We ran vdW-DF-cx on GaHgIr₂ (space group Fm3̄m, #225) and found that its near-Fermi-level density of states (DOS, window half-width ≈ 0.2 eV) is 0.344 states/eV per atom, its average vF is 6.870 10⁵ m/s, its Voigt–Reuss–Hill shear modulus is 37.85 GPa, its E_Hill is 107.4 GPa, its stiffness matrix element C11 is 263.8 GPa and its stiffness matrix element C12 is 200.2 GPa. When half-Heusler NbIrGe (space group F-43m) is calculated with PET-OMat-S (machine-learned potential), the B0 is 190 GPa. We ran MS-B86bl on OSnTi₃ (space group Pm3̄m, #221) (remark: doubtful) and found that its ΔHf is -1.16 eV atom⁻¹. When Br₆RbV (space group F4̄3m, #216) (at the lattice parameters of CsVBr₆) is calculated with evGW@r2SCAN, the strong optical absorption onset E_onset at 10 μm⁻¹ is 3.954 eV, the optical reflectivity at a wavelength of 589 nm is 11.59 %, the n(589 nm) is 2.032, the k (589 nm) is 0.000, the n(193 nm) is 1.524 and the k (193 nm) is 1.531. We ran WC on marcasite iron ditelluride and found that its lowest optical phonon frequency at Γ (imaginary shown as negative) is 120.8 1/cm. We ran GGA-PBEsol on B₂GaIn₄N₇ (space group Imm2, #44) (remark: doubtful: the gap is so narrow that the bands may be inverted) and found that its orientationally averaged effective hole mass (harmonic average) is 1.078 m_0. We ran GGA-PBEsol on AlLu₂NbO₇ (space group Cm, #8) ((001) biaxial strain, ε = +1.6%) (remark: doubtful) and found that its CBM effective mass is 2.70 m_0. When Bi₂SSe₂ (space group R3m, #160) is calculated with LDA (VWN), the calculated lowest direct band-gap energy E_dir is 0.506 eV. When Fe2Co7Pd3 (space group Cm) is calculated with GGA-PBEsol, the calculated E_gap is 0.00 eV. We ran r2SCAN+D3(BJ) on CCl₃F₃Ge (space group C2/m, #12) (uniaxial strain ε = +1% along [100]) and found that its cell volume per atom is 21.8 Å3/atom. We ran r2SCAN+rVV10 on As₃GaIn₃Sb (space group P4/mmm, #123) and found that its near-Fermi-level density of states (DOS, window half-width ≈ 0.2 eV) is 0.499 states/eV per atom. When Ni₂SnY₂ (space group Immm, #71) is calculated with GGA-PBEsol, the calculated E_gap is 0.00 eV.